Relaxed structures from a DFT study of the reaction SiH3N(CH3)2* → SiH2N(CH3)2* + H* on Si-terminated CoSi2(111) precovered with 3.4 acac per nm²

They can include metastable forms and reference structures, such as a clean host or a free molecule. Learned potentials proposed many of the starting structures, and made any amorphous part.

A slab (C25Co48H35O10Si96), relaxed in rev-vdW-DF2 with the first 72 atoms held:
214
Lattice="13.1029 0 0 -6.5515 11.3475 0 0 0 30" pbc="T T F"
Si 4.368 0 6
Si 10.919 0 6
Si 1.092 1.891 6
Si 7.643 1.891 6
Si -2.184 3.783 6
Si 4.368 3.783 6
Si 1.092 5.674 6
Si 7.643 5.674 6
Si -2.184 7.565 6
Si 4.368 7.565 6
Si -5.46 9.456 6
Si 1.092 9.456 6
Co 2.184 0 6.772
Co 8.735 0 6.772
Co -1.092 1.891 6.772
Co 5.46 1.891 6.772
Co 2.184 3.783 6.772
Co 8.735 3.783 6.772
Co -1.092 5.674 6.772
Co 5.459 5.674 6.772
Co -4.368 7.565 6.772
Co 2.184 7.565 6.772
Co -1.092 9.456 6.772
Co 5.459 9.456 6.772
Si 0 0 7.544
Si 6.551 0 7.544
Si 3.276 1.891 7.544
Si 9.827 1.891 7.544
Si 0 3.783 7.544
Si 6.551 3.783 7.544
Si -3.276 5.674 7.544
Si 3.276 5.674 7.544
Si 0 7.565 7.544
Si 6.551 7.565 7.544
Si -3.276 9.456 7.544
Si 3.276 9.456 7.544
Si 2.184 0 9.088
Si 8.735 0 9.088
Si -1.092 1.891 9.088
Si 5.46 1.891 9.088
Si 2.184 3.783 9.088
Si 8.735 3.783 9.088
Si -1.092 5.674 9.088
Si 5.459 5.674 9.088
Si -4.368 7.565 9.088
Si 2.184 7.565 9.088
Si -1.092 9.456 9.088
Si 5.459 9.456 9.088
Co 0 0 9.861
Co 6.551 0 9.861
Co 3.276 1.891 9.861
Co 9.827 1.891 9.861
Co 0 3.783 9.861
Co 6.551 3.783 9.861
Co -3.276 5.674 9.861
Co 3.276 5.674 9.861
Co 0 7.565 9.861
Co 6.551 7.565 9.861
Co -3.276 9.456 9.861
Co 3.276 9.456 9.861
Si 4.368 0 10.633
Si 10.919 0 10.633
Si 1.092 1.891 10.633
Si 7.643 1.891 10.633
Si -2.184 3.783 10.633
Si 4.368 3.783 10.633
Si 1.092 5.674 10.633
Si 7.643 5.674 10.633
Si -2.184 7.565 10.633
Si 4.368 7.565 10.633
Si -5.46 9.456 10.633
Si 1.092 9.456 10.633
Si 6.585 -0.001 12.18
Si 3.204 1.883 12.166
Si 9.754 1.897 12.165
Si 0.04 3.776 12.167
Si 6.587 3.797 12.171
Si 3.218 5.671 12.166
Si 9.749 5.674 12.176
Si 0.035 7.558 12.177
Si 6.595 7.557 12.179
Si -3.354 9.445 12.172
Si 3.214 9.445 12.165
Si -6.514 11.322 12.17
Co 4.341 3.783 12.881
Co 10.89 3.789 12.86
Co -2.217 7.558 12.887
Co 4.347 7.562 12.877
Co -2.22 11.336 12.887
Co 4.329 11.341 12.866
Co 1.069 1.864 13.126
Co 7.618 1.911 13.095
Co 1.08 5.669 13.099
Co 1.082 9.451 13.109
Co 7.628 5.676 13.165
Co 7.623 9.442 13.17
Si 11.943 1.891 13.44
Si 5.392 1.89 13.489
Si -1.146 5.665 13.509
Si 5.401 5.676 13.518
Si -1.153 9.447 13.503
Si 5.392 9.457 13.512
Si 8.787 0.014 13.711
Si 2.242 3.768 13.712
Si 2.26 7.561 13.736
Si -4.305 11.335 13.746
Si 8.821 3.79 13.774
Si -4.29 7.562 13.769
Si -1.841 3.753 15.172
Si 4.725 3.789 15.201
Si -1.8 7.529 15.196
Si 4.708 7.556 15.206
Si -1.811 11.322 15.19
Si 4.684 11.34 15.185
Si 1.572 1.864 15.436
Si 8.115 1.93 15.389
Si 1.598 5.674 15.387
Si 1.617 9.455 15.39
Si 8.14 5.676 15.465
Si -4.994 9.441 15.468
Co -0.655 1.853 15.575
Co 5.884 1.881 15.658
Co -0.628 5.64 15.697
Co 5.909 5.681 15.701
Co -0.6 9.43 15.674
Co 5.878 9.457 15.697
Co 9.151 0.054 15.995
Co 2.61 3.775 15.985
Co 2.638 7.555 16.047
Co -3.9 11.324 16.044
Co 9.188 3.78 16.088
Co -3.89 7.554 16.07
Si 6.907 0.006 16.523
Si 0.354 3.747 16.522
Si 0.294 0.028 16.594
Si 6.898 3.789 16.595
Si 0.38 7.542 16.552
Si 6.874 7.596 16.611
Si 3.819 1.921 16.706
Si 10.435 1.907 16.749
Si -2.656 5.614 16.743
Si 3.816 5.606 16.74
Si -2.632 9.426 16.675
Si 3.796 9.535 16.701
H -4.109 11.011 17.875
H -4.029 7.367 17.96
O -0.097 3.213 18.111
O 6.136 3.516 18.148
H 4.51 7.642 18.159
O 3.637 2.043 18.441
O 6.706 7.603 18.382
O -2.331 9.45 18.442
O -6.454 11.338 18.366
O 10.684 1.661 18.461
O -2.35 5.675 18.527
O 3.535 9.825 18.469
O 3.875 5.32 18.596
C -4.33 10.537 18.879
C 8.835 6.891 18.959
C 3.804 7.597 18.987
H 8.437 2.342 19.11
H 0.06 5.707 19.185
C 7.498 6.969 19.247
C -5.657 10.676 19.203
C 6.429 2.972 19.297
C -0.316 3.626 19.325
C 3.206 8.805 19.258
C -3.2 9.873 19.347
C -3.181 6.154 19.431
C 3.637 6.284 19.447
H 1.484 4.705 19.475
H 1.129 9.024 19.544
H 8.273 4.029 19.574
C 11.054 1.868 19.694
C 4.086 2.136 19.665
C 7.848 3.027 19.744
C 0.428 4.831 19.758
H 6.099 5.555 20.022
C 5.409 2.4 20.059
C -1.163 2.863 20.132
H 5.868 9.536 20.074
C 2.048 9.048 20.165
C 6.796 6.323 20.396
C 6.771 10.078 20.393
H 9.337 0.889 20.546
H 2.405 1.08 20.493
H 4.255 11.27 20.501
H 2.105 10.046 20.619
C 10.425 0.937 20.689
C 3.016 1.97 20.704
H 2.328 2.831 20.654
H 7.958 2.738 20.798
H 0.329 5.023 20.835
C -2.753 9.722 20.764
C -2.81 5.913 20.856
C 3.337 5.893 20.862
H 6.198 7.076 20.934
H 7.442 9.389 20.923
H -1.829 10.311 20.913
H 3.52 4.82 20.999
H 1.959 8.288 20.951
H -2.504 8.673 20.982
H 5.643 2.193 21.106
H -2.763 4.831 21.067
H 7.498 5.855 21.097
H 2.293 6.108 21.133
H -1.801 6.315 21.052
H 6.464 10.877 21.089
H -1.126 3.043 21.209
H -3.517 6.395 21.542
H -3.513 10.074 21.471
H 3.974 6.464 21.554
H 10.655 1.227 21.723
H 3.434 1.916 21.718
